Within HSE06-D3(BJ)//r2SCAN+rVV10 with a ωB97M-V cluster correction, the reaction O-H* + SiCl4 + pyridine → O-SiCl3* + pyridine·HCl (first ligand exchange) on α-cristobalite SiO2(101) surface with 4.9 single silanol groups/nm² (1.63 nm² cell) (remark: not checked against measurements) is found to have an E_ads of both molecules co-adsorbed before reaction, negative when bound of -1.37 eV, an overall reaction energy ΔE (isolated reactants → isolated products) of -0.83 eV, a reaction energy from isolated reactants to adsorbed products (before desorption) of -2.22 eV and an energy change on desorption of the product molecule (adsorbed → gas) of 1.39 eV.

cubic ZnS (F-43m) doped with Al on 1.56% of the Zn sites (4.0×10²⁰ cm⁻³) (periodic array of neutral dopants, at the undoped r2SCAN lattice, no spin-orbit coupling) was studied in TASK on r2SCAN geometries (remark: the same calculation in HSE06 missed its lab check), where its computed doping-induced band gap change between the host-like band edges equals -0.029 eV.

the solution-phase reaction H2O2 + Hf(OH)3(NH2) → NH3 + Hf(OH)3(OOH) (solvent: water) (undissociated molecules at 1 mol/L in pure water, no explicit solvent) was studied in PBE0-D3(BJ)/SMD//B3LYP-D4 (remark: checked against only a few measurements), where its Gibbs free energy change for the reaction at 25 °C equals -67.5 kJ mol⁻¹.

Within r2SCAN+rVV10, a short-circuited capacitor of tetragonal P4mm BaTiO3 (001) between a SrO-terminated SrRuO3(001) bottom electrode and a Pd(001) top electrode (17 cation planes thick, ending in TiO2, cubic perovskite SrRuO3 and fcc Pd strained to fit the film, abrupt single-domain model, polarized away from the top interface, reached by spontaneous reversal from the opposite polarity, at the interface that the polarization points toward) (remark: not checked against measurements) is found to have a density of atomic contacts across the interface between film-side Ti and electrode-side O of 6.4 per nm², a d_min(Ti_film–O_electrode) of 1.82 Å, a mean separation of film Ti and electrode O atoms in contact across the interface of 1.82 Å, a density of atomic contacts across the interface between film-side O and electrode-side Sr of 25.4 per nm², a d_min(O_film–Sr_electrode) of 2.83 Å and a mean separation of film O and electrode Sr atoms in contact across the interface of 2.83 Å.

Within r2SCAN+rVV10, the etch step *Al + *NH2 + HBr(g) → *Al-Br + NH3(g) (HBr turning NH2 into NH3; once the site has reacted with 1 HBr) on AlN(10-10) with each topmost Al capped by one OH and each topmost N by one H (0.93 nm² cell) (remark: the surface is metastable, as it has a lower form) is found to have a ZPVE term in ΔEr (sep. reactants → sep. products) of 0.05 eV.

The etch step (*Si)SiI3 → *SiI + SiI2(g) (SiI2 leaving; once the site has reacted with 2 HI) on H-terminated Si(100)-(2×1) (one H per dimer atom) (1.18 nm² cell) was studied in rev-vdW-DF2//r2SCAN+rVV10 (remark: r2SCAN+rVV10 missed its lab check on desorption; may include the relief of strain in an etched pit), where its ΔE_rxn (to separated products) equals 1.37 eV and its energy required to desorb the volatile reaction product equals 0.67 eV.

(Li, Ta)-codoped w-GaN with Li on 16.7% and Ta on 16.7% of cation sites (stress-free, one quasi-random Ga32Li8Ta8N48 cell, single domain) was studied in LDA (remark: not checked against measurements; the gap is narrow, which makes responses unsure), where its stiffness matrix element C11 equals 247 GPa, its stiffness matrix element C12 equals 115 GPa, its stiffness matrix element C13 equals 86 GPa, its stiffness matrix element C33 equals 174 GPa and its stiffness matrix element C44 equals 70 GPa.

Within ωB97X-D3(BJ), the gas-phase ligand transfer Co(acac)2 + BCl3 -> Co(acac)Cl + BCl2OC(CH3)(CHC(CH3)(O)) (acac: acetylacetonate) is found to have a transition-state entropy at 298 K and 1 bar (relative to the separated reactants, quartet path, step 2 of 2) of -154.9 J/(mol K) and a zero-point contribution to the transition-state enthalpy (relative to the separated reactants, quartet path, step 2 of 2) of 2.8 kJ/mol.

Within LAK on r2SCAN geometries, GaAs (F-43m) with Hf replacing 3.12% of the Ga atoms (6.9×10²⁰ cm⁻³) (periodic array of neutral dopants, at the undoped r2SCAN lattice, no spin-orbit coupling) (remark: not checked against measurements) is found to have a ΔEV on doping (host-core aligned) of -0.104 eV, an unfolded spectral weight of the valence band maximum of 95 %, a Hf contribution to the valence band maximum of 2.9 %, a valence band edge spin splitting (minority minus majority) of 0.007 eV, a doping-induced conduction band edge shift (aligned at the host cores) of 0.026 eV and a spectral weight retained by the conduction band edge of 89 %.

An F atom (bonded to C; one of 2 alike) of intact adsorbed CF3 on bare C54-TiSi2(001) (coverage 0.64 per nm²) was studied in RPBE ΔSCF on r2SCAN+rVV10 geometries (remark: its lab check passed, but had no case like this; the thin slab distorts; the surface is metastable, as it has a lower form), where its F 1s BE (vs. EF, one-point calibration to experiment) equals 687.92 eV.

An In atom (neighbours O at 2.09, 2.11, 2.20, 2.20 and 2.27 Å; nearest metal Ga at 2.97 Å; 6.0 Å from the defect) at an O vacancy holding one H (charge 0; as H on metal; the missing O was bonded to 2 In, 1 Ga and 1 Zn; nearest metals In at 2.1 Å, Zn at 2.2 Å, In at 2.3 Å, Ga at 3.2 Å and Ga at 3.4 Å) in amorphous phase of InGaZnO4 (270 K/ps quench) was studied in HSE06 on r2SCAN geometries (remark: not checked against measurements; a learned potential made the glass; it may ionize in a larger cell; this method's Ga and In couplings were 30 to 70% too small in two measured radicals; the isotropic part lacks core polarization; this form is never the stable one in HSE06), where its isotropic part of the ¹¹⁵In hyperfine tensor equals 151 MHz, its principal value of A(¹¹⁵In) with the smallest magnitude equals 150 MHz, its intermediate-magnitude principal value of the ¹¹⁵In hyperfine tensor equals 150 MHz and its ¹¹⁵In HFCC (largest-magnitude principal component) equals 153 MHz.

interstitial F in amorphous In-Ga-Zn-O with an In:Ga:Zn atomic ratio of 2:1:1 (at a site where it rests at charge -1 as a fluoride ion, with F bonded to In at 2.22 Å, In at 2.23 Å, Fermi level at the conduction band minimum, against ½F2) was studied in HISS (remark: a learned potential made the glass; not checked against measurements; one site in one model), where its defect formation energy E^f[X^q] for q = -1 equals -3.77 eV.

the aqueous cleavage of the Al-Sb bond of Al(OH)2(H2O)-SbH2 (a cluster model of AlSb) by acid hydrolysis with H3O⁺ (3 further explicit waters, etchant at 1 mol/L, hydrolysis) was studied in ωB97M-V/SMD//B3LYP-D4 (remark: this method missed its lab check; the metal has fewer neighbors than in many solids, so may react far more easily than its film; the metal may hold too few waters; ωB97M-V's barriers on metals are below measured ones), where its largest free energy barrier at 25 °C measured from the reactants or any preceding minimum equals 23.6 kJ mol⁻¹ and its log10(k_Eyring/s⁻¹) per bond at 25 °C with 1 mol/L etchant equals 8.7.

Within RPBE, diffusion of the interstitial C along the Σ3 (112)[1-10] symmetric tilt grain boundary in fluorite CoSi2 (remark: not checked against measurements; some host atoms leave their sites in the lowest form) is found to have an activation energy for migration along [1-10] of 0.95 eV and an activation energy for migration along [11-1] of 1.60 eV.

the gas-phase dissociation MoO2(NH2)(iPr-amd) → MoO2(NH2) + iPr-amd (iPr-amd: N,N'-diisopropylacetamidinato) was studied in ωB97M-V//ωB97X-D3(BJ) (remark: not checked against measurements), where its bond dissociation energy (BDE) at 0 K equals 3.73 eV.

Within optB86b-vdW on r2SCAN geometries, Ag migration by the vacancy mechanism in NiSi2 (space group Fm-3m) (starting from Ag on Ni's site and a vacancy of Ni, whose lowest pair has Ag moved to Si's site) (remark: not checked against measurements; an upper bound; activation energies built on it missed their lab check) is found to have a migration barrier in all three dimensions of 3.16 eV and an energy of the highest solute–vacancy exchange transition state above the lowest-energy solute–vacancy pair of 2.97 eV.

The Cl_{O}–F_{O} pair in alpha-aluminum oxide (charge -2) was studied in r2SCAN (remark: such values missed their lab check), where its initial-state shift in O 1s core-electron binding energy (ΔCEBE) from its perfect-crystal value, for a single atom 2.1 Å from the defect center equals -1.10 eV, its initial-state ΔEB(O 1s), defective minus perfect crystal, for a single atom 2.7 Å from the defect centre (lower signed value of 2 site types there) equals -1.96 eV, its initial-state chemical shift of the oxygen 1s binding energy, referenced to the perfect lattice, for the atom with the higher value of 2 distinct kinds lying 2.7 Å from the centre of the defect equals -0.59 eV, its initial-state ΔBE(O 1s) w.r.t. perfect crystal (one atom at r = 2.9 Å from defect center, 3rd highest value of 3 site types at this r) equals -1.64 eV, its O 1s BE shift vs. defect-free bulk in the initial-state approximation (single atom 2.9 Å from the defect centre, 2nd highest in value of 3 environments at this distance) equals -1.52 eV and its O 1s binding energy shift from the defect-free crystal in the initial-state approximation, for one atom 2.9 Å from the defect centre (highest value of 3 site types at this distance) equals -0.54 eV.

A surface O atom (bonded to 3 Hf, and to Co of the adsorbate; 1.3 Å below the adsorbate-free surface's top heavy atom) beside the adsorbed product of the step O-H* + CoCp2 → O-Co(C5H5)* + CpH on HfO2(-111) (monoclinic, hydroxylated, 2.3 terminal OH nm⁻² + 2.3 bridging OH nm⁻²) (coverage 0.76 per nm²) was studied in r2SCAN+rVV10 (remark: the product may have lower forms), where its shortest O–Hf bond length equals 2.16 Å, its length of the longest oxygen–hafnium bond equals 2.27 Å and its O(surface)-Co(adsorbate) bond distance equals 1.93 Å.

An added Sn atom in NbC (space group Fm-3m) (having taken the site of one C, which it pushed off) was studied in r2SCAN, where its q_Bader(Sn) equals -0.16 e, its atomic magnetic moment of tin equals 0 Bohr magnetons, its defect relaxation volume equals 28.9 Å^3, its nearest Sn–C separation equals 2.10 Å and its nearest Sn–Nb separation equals 2.56 Å.

Within HSE06 on r2SCAN geometries, an O atom (bonded to 2 In and 2 Zn; 2.78 Å from the defect) at an O vacancy holding one H (charge -1; as H on metal; the missing O was bonded to 1 In, 1 Ga and 2 Zn; nearest metals Zn at 1.6 Å, Ga at 1.7 Å, Zn at 2.0 Å, In at 2.6 Å and Zn at 3.2 Å) in amorphous In-Ga-Zn-O (In:Ga:Zn = 4:2:3) (remark: such values missed their lab check; a learned potential made the glass; it may ionize in a larger cell; metals trap two of the electrons, and in HSE06 such forms are almost never as stable as charge +1) is found to have a nuclear quadrupole coupling constant C_Q of ¹⁷O of -3.58 MHz.

An O atom (bonded to 3 Ga; 2.91 Å from the defect) at an O vacancy (charge +2; the missing O was bonded to 2 Ga and 1 Zn; nearest metals Zn at 1.7 Å, Ga at 2.2 Å, Ga at 2.6 Å, Ga at 3.1 Å and Zn at 3.1 Å) in amorphous gallium-zinc oxide (2:1 Ga:Zn) was studied in r2SCAN (remark: not checked against measurements; a learned potential made the glass; includes a lasting rearrangement of the glass; without the cell's charged background, about 0.2 eV higher per unit of positive charge; with the core hole its sign may differ), where its initial-state oxygen 1s core-electron binding energy minus its mean value in the film without defects equals -0.40 eV and its initial-state ΔBE(O 1s) vs. the same atom without the defect equals -0.03 eV.

Within harmonic transition-state theory on optB88-vdW//rev-vdW-DF2, the reaction C2H6* → 2 CH3* on Mo/Si-terminated tetragonal MoSi2(110) (remark: the same calculation in rev-vdW-DF2 missed its lab check on barriers) is found to have a log10(kf/s⁻¹) at 200 °C of -15.4, a log10(kf/s⁻¹) at 300 °C of -10.6, a log10(kf/s⁻¹) at 400 °C of -7.2, a log10 kb (s⁻¹ per site, unit coverages) at 300 °C of -5.4 and a log10 of the reactive sticking probability at 300 °C of -22.0.

Within harmonic transition-state theory on RPBE//rev-vdW-DF2, Al(CH3)2(a) + PtF6(a) → Al(CH3)2F(a) + PtF5(a) on a Pt(111) surface (remark: a bond is so stretched that an adsorbate may be little more than its pieces; only an estimate, as no saddle converged; a reactant or product has no intact minimum) is found to have a log10 kb (s⁻¹ per site, unit coverages) at 300 °C of 1.0.

C_{N} in hexagonal boron nitride (net spin 1 μB at charge 0 and 0 μB at charge -1) was studied in HISS (remark: such values missed their lab check), where its full width at half maximum of the emission band at 0 K for electron capture at charge 0 equals 0.58 eV and its luminescence band width at 0 K for capture of a hole by the defect with charge -1 equals 0.59 eV.

Within r2SCAN, S diffusion along the Σ11 (113)[1-10] symmetric tilt grain boundary in fcc Ir (remark: this method missed its lab check) is found to have a migration energy of the S–vacancy pair on Ir sites along [1-10] of 1.88 eV, a migration energy of the S–vacancy pair on Ir sites along [33-2] of 2.59 eV, a migration energy of the S interstitial or interstitialcy along [1-10] of 1.70 eV and a migration energy of the S interstitial or interstitialcy along [33-2] of 2.03 eV.

lattice diffusion of Pt in Rh was studied in RPBE (remark: the same calculation in r2SCAN missed its lab check), where its Pt_Rh–V_Rh pair migration barrier equals 1.76 eV.

Cu on Zn's site next to S on O's site in wurtzite ZnO (space group P63mc) (charge 0, spin 1/2, about Cs symmetry, nucleus: O with 4 Zn at 1.96 to 1.98 Å, 5.33 Å from the atom with the most spin, mean of 2 alike) was studied in HSE06, where its ¹⁷O principal hyperfine coupling constant (smallest in magnitude) equals -2.05 MHz, its intermediate-magnitude principal value of the ¹⁷O hyperfine tensor equals -2.07 MHz, its ¹⁷O A-tensor eigenvalue of largest magnitude equals -4.13 MHz and its core spin-polarisation contribution to A_iso(¹⁷O) equals 0.48 MHz.

the gas-phase protolysis Pt(CH3)(NH2)(cod) + NH3 → Pt(NH2)2(cod) + CH4 (cod: 1,5-cyclooctadiene) was studied in ωB97X-D3(BJ), where its ΔS of reaction at 1 bar and 298 K equals -21.5 J/(mol K) and its ΔZPVE from reactants to products equals 0.8 kJ mol⁻¹.

An O vacancy with added S (charge +4; 1.3 Å into the amorphous In3GaZn2O8 from the interface; nearest its centre are S at 0.0 Å, O at 1.6 Å and O at 1.7 Å) in a stack of amorphous In3GaZn2O8 with an amorphous Al2O3 overlayer was studied in PBEsol on HSE06 geometries (remark: atoms' shifts narrowly missed their lab check; one small model of the interface; includes a wider rearrangement of the stack; atoms move off their sites; the passivant doesn't stay bonded at the defect), where its O 1s ΔBE due to the defect (initial state, single atom, r = 1.6 Å from the defect centre) equals 2.00 eV, its O 1s ΔBE due to the defect (initial state, single atom, r = 1.7 Å from the defect centre) equals 2.66 eV, its O 1s ΔBE due to the defect (initial state, single atom, r = 2.5 Å from the defect centre) equals 1.73 eV, its Zn 2p ΔBE due to the defect (initial state, single atom, r = 2.6 Å from the defect centre) equals 0.94 eV, its O 1s ΔBE due to the defect (initial state, single atom, r = 2.8 Å from the defect centre) equals 0.88 eV and its Al 2p ΔBE due to the defect (initial state, single atom, r = 2.9 Å from the defect centre) equals 1.09 eV.

The Hf_{Ga}–Mg_{Ga} pair in beta-gallium(III) oxide (space group C2/m, #12) (charge +1, spin 1/2, on the Ga site with 6 O at a mean 2.00 Å and the Ga site with 6 O at a mean 2.00 Å, about C1 symmetry, nucleus: O with 3 Ga at 1.85 to 1.93 Å, 2.75 Å from the atom with the most spin) was studied in r2SCAN on HSE06 geometries, where its ¹⁷O NQCC equals 6.15 MHz and its site spin magnetisation (Voronoi-cell integration) equals 0.050 electrons.

Within RPBE, a single Sb adatom on bare RuO2(110) (unreacted with the surface) (remark: the same calculation in r2SCAN+rVV10 missed its lab check; the slab's magnetism may be an artefact) is found to have an adatom adsorption energy vs. free atom, sign chosen so that positive means bound of 2.03 eV.

Within r2SCAN, an O atom (bonded to 2 Ga and 1 Zn; 2.85 Å from the defect) at an O vacancy (charge +2; the missing O was bonded to 3 Ga; nearest metals Ga at 2.1 Å, Ga at 2.6 Å, Ga at 2.7 Å, Ga at 2.9 Å and Ga at 3.8 Å) in amorphous Ga-Zn oxide (Ga:Zn = 5:1) (remark: such values missed their lab check; a learned potential made the glass; includes a lasting rearrangement of the glass) is found to have a nuclear quadrupole coupling constant C_Q of ¹⁷O of -5.95 MHz and a quadrupole asymmetry parameter η of 0.46.